First-principles data

r²SCAN with HSE06 band edges predicts that a $\mathrm{Ba_{Zr}}$ center in K2NiF4-type Ba$_2$O$_4$Zr (remark: further charges may be stable) has an E(0/-2) - E$_{VBM}$ of 1.64 eV and an E$_{CBM}$ - E(0/-2) of 2.96 eV.

DD-RSH-CAM gives a $\mathrm{O_{P}}$ center in Cu$_2$P$_7$ in C2/m (site 8j at 0.12 0.34 0.17) (remark: further charges may be stable) an E(0/-1) - E$_{VBM}$ of 0.86 eV and an E$_{CBM}$ - E(0/-1) of 0.42 eV.